Simulation summary

* Mg2AuInTe4 [I-42m], (101) surface: the study of adsorption in HSE06+D4 (starting from r²SCAN+rVV10's structures) adsorption energy of S by HSE06+D4 -0.06 eV
* monoclinic Hg2CaTe3 [Cc], (010) facet: the study of adsorption in HSE06+D4 (starting from r²SCAN+rVV10's structures) adsorption energy of S by HSE06+D4 -0.07 eV
* monoclinic NiHf3Ge3 [C2/m], (001) facet: the study of adsorption in HSE06+D4 (starting from r²SCAN's structures) adsorption energy of S by HSE06+D4 -2.42 eV
* tetragonal GeTe2 [I-42d], (100) facet: the study of adsorption in HSE06+D4 (starting from r²SCAN+rVV10's structures) adsorption energy of S by HSE06+D4 0.00 eV
* L12 AlCu3 [Pm-3m], (111) facet: the study of adsorption in HSE06+D4 (starting from r²SCAN's structures) adsorption energy of S by HSE06+D4 -1.57 eV
* Cr3Si-type Nb3Sb, (100) facet: the study of adsorption in HSE06+D4 (starting from r²SCAN's structures) adsorption energy of S by HSE06+D4 -3.40 eV
* lautite (CuAsS), (100) facet: the study of adsorption in HSE06+D4 (starting from r²SCAN's structures) adsorption energy of S by HSE06+D4 0.53 eV
* orthorhombic NiHfSi [Pnma], (210) facet: the study of adsorption in HSE06+D4 (starting from r²SCAN's structures) adsorption energy of S by HSE06+D4 -2.54 eV
* orthorhombic HfGe2 [Cmcm], (010) facet, slab: large: the study of adsorption in HSE06+D4 (starting from r²SCAN's structures) adsorption energy of S by HSE06+D4 -1.44 eV
* PdSe [P42/m], (100) surface, slab: large: the study of adsorption in HSE06+D4 (starting from r²SCAN's structures) adsorption energy of S by HSE06+D4 -0.40 eV
* hexagonal InPdSm [P-62m], (0001) facet: the study of adsorption in HSE06+D4 (starting from r²SCAN's structures) adsorption energy of S by HSE06+D4 -3.829 eV
* ZrNiZn4 [R3m], (10-11) surface, slab: large: the study of adsorption in HSE06+D4 (starting from r²SCAN's structures) adsorption energy of S by HSE06+D4 -2.31 eV
* tetragonal InAgCa2Te4 [I-42m], (102) facet: the study of adsorption in HSE06+D4 (starting from r²SCAN+rVV10's structures) adsorption energy of S by HSE06+D4 -0.56 eV
* IrAl3 [P63/mmc], (10-10) surface: the study of adsorption in HSE06+D4 (starting from r²SCAN's structures) adsorption energy of S by HSE06+D4 -2.02 eV